DFT results

r2SCAN on r2SCAN+rVV10 geometries gives a surface Rh atom (bonded to 9 Rh, and to F of the adsorbate; 0.1 Å above the adsorbate-free surface's top heavy atom; one of 3 alike) beside intact adsorbed TiF4 on adsorbate-free Rh (111) facet (coverage 1.01 per nm²) a ground-state q_Bader(Rh) of 0.14 e and a Rh Bader charge (core-hole state, incl. hole charge) of 0.01 e.